{"formula": "Bi3Sb9Se10Cl2Te6", "sg": "P1", "case": "intermediate pair", "xc": "r2SCAN+D3(BJ)", "minimum Cl–Cl separation [Å]": 4.057}
{"formula": "Bi8Se5Cl", "sg": "R-3m", "case": "far pair", "xc": "r2SCAN+D3(BJ)", "minimum Cl–Cl separation [Å]": 6.960}
{"formula": "Mn2Li4Br7Cl", "sg": "P1", "case": "dopants on nearby sites", "xc": "HSE", "minimum Cl–Cl separation [Å]": 3.611}
{"formula": "Pd2Hf2Te7Cl", "sg": "P-3m1", "case": "intermediate pair", "xc": "r2SCAN+rVV10", "minimum Cl–Cl separation [Å]": 5.373}
{"formula": "Pd8Te7Cl", "sg": "P-3m1", "case": "dopants far apart", "xc": "r²SCAN", "minimum Cl–Cl separation [Å]": 6.070}